Calculations on Ca2SnO4 (space group Pbam) (+2% biaxial strain in the (100) plane) with DFT (PBEsol) yield a computed direct band gap of 2.715 eV. In experiments on unstrained Ca2SnO4 (Pbam), the band gap is 5.05 eV.

Calculations on In2GaBAs4 (space group I-42m) with DFT (r2SCAN) yield a computed direct band gap of 0.289 eV.

With hybrid DFT (HSE06), we obtain for stannite-type Cu2CdSiTe4 (ε_biax = -3% in the (100) plane) a computed direct band gap of 1.219 eV.

Calculations on BaRhO6Cl (space group No. 149) with hybrid DFT (HSE06) yield a computed direct band gap of 2.524 eV.